First-principles data

We ran PBEsol on Rh3PtAl4 (space group Pmmm, no. 47) and found that its volume per atom is 13 Å3/atom.